Computed values

PBEsol run on nickel metaborate (No. 15) (remark: not the ground state) finished: calculated energy of the lowest unoccupied state relative to the highest occupied state = 1.001 eV
PBEsol run on Ge3Si (No. 5), neutral germanium vacancy (V_Ge) (site 3 of 5), 24-atom cell finished: calculated energy of the lowest unoccupied state relative to the highest occupied state = 0.000 eV
r²SCAN run on YAuO2 (No. 194), neutral native oxygen interstitial (O_i), 32-atom cell (remark: doubtful: the k-points may have missed a band edge, or a crossing of bands) finished: calculated energy of the lowest unoccupied state relative to the highest occupied state = 0.505 eV
sX-LDA run on InGa5P3As3 (No. 25), neutral arsenic on the gallium site (As_Ga) (next to 4 As), 24-atom cell finished: calculated energy of the lowest unoccupied state relative to the highest occupied state = 0.165 eV
AM05 run on alpha-SnS (Pnma), Re substituting for Sn, 1 in 16 finished: calculated energy of the lowest unoccupied state relative to the highest occupied state = 0.000 eV
PBEsol run on Ga2S2Te (No. 109), substitutional iron impurity at the gallium site (Fe_Ga), 1 in 16 finished: calculated energy of the lowest unoccupied state relative to the highest occupied state = 0.429 eV
HSE06 run on Cd3Zn2S4Te (C2), Ag substituting for Cd (site 1 of 3), 1 in 9 finished: calculated energy of the lowest unoccupied state relative to the highest occupied state = 0.000 eV
r²SCAN run on MgHfPt2Bi2 (No. 43), substitutional zirconium impurity at the hafnium site (Zr_Hf), 1 in 4 finished: calculated energy of the lowest unoccupied state relative to the highest occupied state = 0.000 eV
HSE06+D3(BJ) run on In5Ga3Se4S4 (No. 156), neutral indium vacancy (V_In) (site 1 of 5), 48-atom cell (remark: doubtful: a missing or small moment may come from starting with too little spin, or none) finished: calculated energy of the lowest unoccupied state relative to the highest occupied state = 0.000 eV
HSE06 run on Ga4Al4NP7 (No. 1), substitutional lead impurity at the gallium site (Pb_Ga) (site 3 of 4), 1 in 8 finished: calculated energy of the lowest unoccupied state relative to the highest occupied state = 0.000 eV
LDA run on SnGeSi6 (No. 156), neutral silicon vacancy (V_Si) (site 5 of 6), 32-atom cell finished: calculated energy of the lowest unoccupied state relative to the highest occupied state = 0.000 eV
BEEF-vdW run on LuBiO4 (No. 15), substitutional nitrogen impurity at the oxygen site (N_O) (3-fold site), 1 in 16 finished: calculated energy of the lowest unoccupied state relative to the highest occupied state = 0.461 eV
r2SCAN+D3(BJ) run on W3MoS2Se4Te2 (No. 156), substitutional phosphorus impurity at the selenium site (P_Se) (site 3 of 4), 1 in 12 finished: calculated energy of the lowest unoccupied state relative to the highest occupied state = 0.000 eV
TM run on β-lead dioxide finished: calculated energy of the lowest unoccupied state relative to the highest occupied state = 0.000 eV
DD-RSH-CAM run on chalcopyrite copper gallium sulfide, substitutional bismuth impurity at the sulfur site (Bi_S), 1 in 16 finished: calculated energy of the lowest unoccupied state relative to the highest occupied state = 0.875 eV, total spin magnetic moment of the cell = 1 μ_B, highest spin moment of any atom = 0.250 μ_B
HSE06 run on Sn8GeSi7 (No. 81), neutral tin vacancy (V_Sn) (site 1 of 4), 32-atom cell finished: calculated energy of the lowest unoccupied state relative to the highest occupied state = 0.000 eV
HSE06 run on Cu2TlInS4 (I-4) finished: calculated energy of the lowest unoccupied state relative to the highest occupied state = 0.537 eV
PBEsol run on Ga4P2AsSb (No. 6), substitutional silicon impurity at the arsenic site (Si_As), 1 in 4 finished: calculated energy of the lowest unoccupied state relative to the highest occupied state = 0.000 eV
HSE06 run on NiWO4 (P2/c), Sb substituting for W, 1 in 4 (remark: not the ground state) finished: calculated energy of the lowest unoccupied state relative to the highest occupied state = 1.250 eV, total spin magnetic moment of the cell = 7 μ_B, highest spin moment of any atom = 1.750 μ_B
HSE06 run on Ba2TeS4 (No. 11), substitutional phosphorus impurity at the sulfur site (P_S) (site 1 of 3), 1 in 16 finished: calculated energy of the lowest unoccupied state relative to the highest occupied state = 0.852 eV, total spin magnetic moment of the cell = 1 μ_B, highest spin moment of any atom = 0.352 μ_B
LC-ωPBE run on ScAuO3 (No. 65), substitutional zinc impurity at the gold site (Zn_Au) (site 2 of 2), 1 in 6 finished: calculated energy of the lowest unoccupied state relative to the highest occupied state = 5.938 eV, total spin magnetic moment of the cell = 1 μ_B, highest spin moment of any atom = 0.258 μ_B
optB86b-vdW run on beta-CuCNS (No. 186), substitutional rhenium impurity at the copper site (Re_Cu), 1 in 8 finished: calculated energy of the lowest unoccupied state relative to the highest occupied state = 0.533 eV
HSE06 run on kesterite-type CZTSe finished: calculated energy of the lowest unoccupied state relative to the highest occupied state = 0.876 eV
r2SCAN+D3(BJ) run on Hf2SSe3 (No. 156), substitutional bismuth impurity at the hafnium site (Bi_Hf) (next to 6 Se), 1 in 8 finished: calculated energy of the lowest unoccupied state relative to the highest occupied state = 0.000 eV